DFT results

Ti2N2FBr, sheet, +1% biaxial strain in its plane by PET-OMat-S (machine-learned potential) -> E_strained − E_unstrained 2.702 meV atom⁻¹, mean normal membrane stress (tension positive) 1.981 N/m
HfO₈Ti₂W in Cmmm by PBEsol (remark: doubtful) -> GH 98.99 GPa, isotropic Young's modulus in the Voigt–Reuss–Hill (VRH) scheme 259.3 GPa, Hill-averaged Poisson ratio 0.310, isotropic aggregate VP 7.009 km s⁻¹, transverse wave speed cT in a polycrystalline solid 3.680 km s⁻¹, Debye temperature from elastic constants 549.4 K
S₃SeW₂, sheet, uniaxially strained by +3% along a shortest lattice vector by LDA -> in-plane transverse strain -0.632 %
CdMg₂O₄Zn in Amm2, +2.4% isotropic strain within the (001) plane by PET-OMAD-S (machine-learned potential) -> average volume per atom 14 Å3/atom